Calculated properties

- amorphous InGaZnO4, Zn atom (with a share of the trapped electrons; neighbours O at 1.92, 2.08 and 2.19 Å; nearest metal Ga at 2.41 Å; 2.47 Å from the defect) at interstitial H (charge -1; as a hydroxyl; nearest metals Zn at 2.5 Å, Zn at 2.6 Å, In at 2.6 Å, In at 2.8 Å and Ga at 2.9 Å): r²SCAN (remark: such values missed their lab check; a learned potential made the glass; metals trap two of the electrons, and in HSE06 such forms are almost never as stable as charge +1; includes a lasting rearrangement of the glass) quadrupole coupling C_Q of ⁶⁷Zn -27.8 MHz, field-gradient asymmetry η 0.46